formula, space group, system, theory, remark, result, experimental value
AlSc3O, "Pm-3m, no. 221", "substitutional gallium impurity at the aluminum site (Ga_Al), substitution level 1/8", r²SCAN, -, a-axis length 4.367 Å; average bond length at the dopant site (12 nearest neighbors) 3.083 Å; lattice volume change on a per-atom basis -0.295 %, -
Ti6C2N, "P42/mnm, no. 136", "(001) facet, film thickness 9.2 Å", r²SCAN, -, surface energy γ 3.2 J/m^2, -
AlInPSb, "P3m1, no. 156", "neutral vacant indium site (Va_In), 36-atom supercell, referenced to the pure elements", GGA-PBEsol, -, formation energy 0.5 eV, -
PdRb2SSe, "Imm2, no. 44", "(100) facet, film thickness 7.4 Å", r2SCAN+rVV10, -, electron affinity χ 2.2 eV, -
Y2Mg9Sr, "R-3m, no. 166", "neutral vacant yttrium site (Va_Y), 48-atom host supercell", r²SCAN, -, density of states N(E) averaged over approximately EF ± 0.4 eV 0.733 states/eV per atom, -
BiLi6KO6, "R-3m, no. 166", "neutral vacant oxygen site (Va_O), 28-atom supercell, referenced to the pure elements", SevenNet-0 (machine-learned potential), -, formation energy 2.8 eV, -
PtSrRa2O6, "Fm-3m, no. 225", "(110) facet, film thickness 6.1 Å", r²SCAN, -, E_vac − EF 4.0 eV, -
HfTi3C2N2, R3m, "(11-20) surface, 7.7 Å film", r2SCAN+SOC, -, E_vac − EF 3.3 eV, -
CuBaAs, "I41md, no. 109", -, r²SCAN, -, V/N 25 Å³ per atom, -
Cs3Li2Br5, Cm, "S substituting for Br (3-fold site), 1 in 15", HSE, -, theoretical largest eigenvalue gap in the neighborhood of the Fermi level 3.008 eV; theoretical gap between the highest occupied and lowest unoccupied levels 1.985 eV; net spin magnetic moment per cell 1 Bohr magnetons; maximum atom-resolved spin moment 0.642 Bohr magnetons, -
PdTeSe, "P21/m, no. 11", "(010) facet, film thickness 9.8 Å", HLE17, -, density of states N(E) averaged over approximately EF ± 0.2 eV 0.390 states/eV per atom, -
ordered Mg0.5Zn0.5Te, "Pna21, no. 33", -, PET-OMat-S+D3(BJ) (machine-learned potential), -, V/N 31 Å³ per atom, -
IrKCs2H6, "Fm-3m, no. 225", "(110) facet, film thickness 9.3 Å", r²SCAN, -, theoretical lowest direct band-gap energy E_dir 2.167 eV, -
Pt2Si3, "P63/mmc, no. 194", "(10-10) facet, film thickness 6.8 Å", LDA, -, theoretical band gap 0.0 eV, -
ZrS2, -, "Se substituting for S in a sheet, 5.56% Se", LDA, -, electron affinity χ 5.4 eV, -
Cu2HgSnTe4, I-42m, "Ca substituting for Cu, 1 in 8", r²SCAN, -, a-axis length 6.383 Å; c-axis length 12.41 Å; average bond length at the dopant site (4 nearest neighbors) 2.999 Å; lattice volume change on a per-atom basis 3.916 %, -
In2CuAuTe4, "I-4, no. 82", -, PET-OMat-S+D3(BJ) (machine-learned potential), -, G_VRH 14.70 GPa; E_Hill 40.09 GPa; elastic stiffness constant C11 60.12 GPa; elastic stiffness constant C12 43.39 GPa; elastic stiffness constant C13 43.48 GPa; elastic stiffness constant C33 60.70 GPa, -
VPd14Al, P4/mmm, "neutral V-on-Pd antisite (site 4 of 5), 32-atom cell, from the pure elements", MS-PBEl, doubtful: it includes the strain energy of another functional's geometry, formation energy -0.9 eV, -
NbO-type WN, -, "(110) facet, film thickness 3.9 Å", GGA-PBEsol, -, E_vac − EF 3.9 eV, WN (phase not stated): work function = 5 eV (capacitor top electrode material)
TiSiO4, I41md, -, MACE-MPA-0 (machine-learned potential), -, θD from elastic constants 915.0 K, -
rock-salt InSe, Fm-3m, "W substituting for In, 1 in 16", PET-OMat-S (machine-learned potential), -, substitutional energy 1.6 eV, -
AlZr3C2 MAX phase, -, -, r²SCAN, -, density of states N(E) averaged over approximately EF ± 0.4 eV 0.275 states/eV per atom, -
In4NAs3, "Amm2, no. 38", "neutral indium-on-arsenic antisite (In_As) (site 1 of 2), 32-atom host supercell", SOGGA, -, density of states N(E) averaged over approximately EF ± 0.4 eV 0.201 states/eV per atom, -
α′-FeCo, -, "substitutional arsenic impurity at the cobalt site (As_Co), substitution level 1/16", r²SCAN, -, substitutional energy 1.6 eV, -